Calculated properties

Formula & Symmetry & System & Functional & Electron affinity [eV] \\
\hline
KH$_{2}$N & No. 138 & (100) surface plane, 12.4 Å film & PBEsol+D3 & 1.14 \\